Computed values

Formula & Space group & System & experimental value & Functional & Remark & Theoretical minimum direct band gap [eV] \\
\hline
t-ZrO2 & - & biaxially strained by -1.5% in the (110) plane & ZrO2 (tetragonal, P42/nmc): smallest direct gap = 5.87 eV (film, nanostructure, 5 nm layers in Al2O3 nanolaminate, Al2O3 absorption subtracted, optical transmission and reflection) & PBE & - & 4.038 \\
As2 Ga2 In3 P3 & R3m & 2 GPa & - & BLYP & - & 0.150 \\
thenardite (Na2SO4) & Fddd & biaxially strained by -1.5% in the (001) plane & - & r²SCAN & - & 6.180 \\
Bi2 O2 Se1 & I4/mmm & -0.8% axial strain in the [001] direction & - & GW (G0W0 from PBE) & - & 2.053 \\
hafnon (HfSiO4) & - & - & - & MS2 & - & 6.048 \\
C5 Ge1 Si2 & Cm & -2% axial strain in the [100] direction & - & HSE06@PBE & - & 2.769 \\
Ge1 Sb2 Se1 Te3 & - & atomically thin sheet, in-plane εxx = εyy = -1.2% & - & HSE06 & - & 0.785 \\
Al2 Ga1 N4 Sc1 & Pm & - & - & GW (G0W0 from PBE) & - & 4.351 \\
Ge1 S1 Se1 & P3m1 & - & - & RPBE+D3 & doubtful: the gap is so narrow that the bands may be crossed or inverted & 0.839 \\
anatase TiO2 & I41/amd & - & smallest direct gap = 3.5 eV (anatase) & LDA & - & 2.382 \\
N4 Nb1 O4 Ta3 & Cm & biaxially strained by +1% in the (001) plane & - & HSE06@PBE & - & 3.563 \\
Pb4 Se1 Te3 & R-3m & biaxially strained by +2.4% in the (0001) plane & - & PBEsol & - & 0.548 \\